First-principles data

When Mg2SnSiN4 in Pc is calculated with GGA-PBEsol, the elastic Debye temperature is 609.8 K.
We ran GGA-PBE on RhNiAl2 in P4/mmm and found that its elastic Debye temperature is 475.6 K.
We ran PET-OMAD-S (machine-learned potential) on Ba3Pb2Ge7 in C2/m and found that its elastic Debye temperature is 183.1 K.
We ran GGA-PBEsol on HfZr2Si3N8 in Pm and found that its elastic Debye temperature is 396.4 K.
When In2GaAlP4 in Pmm2 is calculated with PET-OMat-S (machine-learned potential), the elastic Debye temperature is 355.1 K.
When GaAl2InO6 in R3 is calculated with SevenNet-l3i5 (machine-learned potential), the elastic Debye temperature is 628.7 K.
We ran GGA-PBE on BaSrHfTiO6 in Pmm2 and found that its elastic Debye temperature is 486.2 K.
When SnCaZn2Hf4O12 in Immm is calculated with SevenNet-l3i5 (machine-learned potential), the elastic Debye temperature is 445.8 K.